compound, case, functional, remark, result
Pca2_1 ZrO₂ (101) slab in vacuum (8 cation layers), "polar c direction, ε∥ = +3% (biaxial), each 39 Å² cell carrying 1 extra OH⁻ on its positive surface and 1 extra H⁺ on its negative surface", PBEsol on r²SCAN+rVV10 geometries, not checked against measurements, "surface energy (mean of both faces, relative to the equally strained crystal and free H2O at 0 K) 1.10 J/m²; energy relative to the bulk monoclinic (P21/c) phase without strain and free H2O at 0 K 457.3 meV per cation; energy of the equally strained crystal that it was cut from relative to the bulk monoclinic (P21/c) phase without strain 120.7 meV per cation; energy change from the bare film (per pair of charges put on the faces, taking up H2O, negative if favorable) -2.038 eV"
a free-standing (112) film of 8 cation layers cut from tetragonal (P42/nmc) HfO2, "indexed on a 3.6 × 3.6 × 5.2 Å cell, at +1.5% biaxial strain, bare", PBEsol on r²SCAN+rVV10 geometries, not checked against measurements; it may have no barrier to the lower form; only metastable, "surface energy (mean of both faces, relative to the equally strained crystal) 1.68 J/m²; energy relative to the bulk monoclinic (P21/c) phase without strain 638.2 meV per cation; magnitude of the difference between its faces' vacuum levels 0.75 eV"
free-standing (101) slab of tetragonal (P42/nmc) Hf₀.₅Zr₀.₅O₂ with 6 cation layers, "hkl relative to a 3.6 Å × 3.6 Å × 5.2 Å cell, alternating Hf and Zr cation planes, unpassivated", one-shot HSE06 on r²SCAN+rVV10 orbitals and geometries, not checked against measurements, surface energy (mean of both faces) 1.18 J/m²; energy relative to the bulk monoclinic (P21/c) phase 401.8 meV per cation; energy of the crystal that it was cut from relative to the bulk monoclinic (P21/c) phase 125.9 meV per cation